DFT results

Formula & Method & Calculated largest gap near E$_{F}$ [eV] & Calculated gap between the highest occupied and lowest unoccupied levels [eV] \\
\hline
tetragonal barium tungstate & HSE & 6.420 & 6.420 \\